{"compound": "Mn5Si3-type Zr₅Si₃", "system": "r2SCAN-relaxed structure", "method": "r2SCAN+SOC + Boltzmann transport with a constant mean free path", "remark": "not checked against measurements", "three-axis average of the transverse orbital MR at a field-mean free path product of 100 T nm [%]": 1.7, "three-axis average of the transverse orbital MR at a field-mean free path product of 1000 T nm [%]": 37, "orbital Δρ/ρ (B ∥ I, three-axis average, Bℓ = 100 T nm) [%]": 0.46, "orbital Δρ/ρ (B ∥ I, three-axis average, Bℓ = 1000 T nm) [%]": 8.6}
{"compound": "gas-phase dissociative electron attachment e⁻ + BiPh → Bi⁻ + Ph", "method": "ωB97M-V//ωB97X-D3(BJ)", "remark": "not checked against measurements", "thermochemical threshold at 0 K [eV]": 1.18}